When Ta2NbAl9 intermetallic in C2/m is calculated with PET-OMat-S (machine-learned potential), the mean atomic volume is 16.0 Å³ per atom.